DFT results

| compound | case | theory | remark | thermodynamic transition level (0/-1) with respect to the valence band maximum of orthorhombic Hf$_{0.5}$Zr$_{0.5}$O$_2$ [eV] | thermodynamic transition level (-1/-2) with respect to the valence band maximum of orthorhombic Hf$_{0.5}$Zr$_{0.5}$O$_2$ [eV] |
|---|---|---|---|---|---|
| O vacancy near the o-Hf$_{0.5}$Zr$_{0.5}$O$_2$(100)/a-SiO$_2$ interface | depth into orthorhombic Hf$_{0.5}$Zr$_{0.5}$O$_2$ from interface 2: 1.8 Å | HISS | one site in one model; a metastable level in HSE06; the same calculation in HSE06 missed its lab check | 5.80 | 5.73 |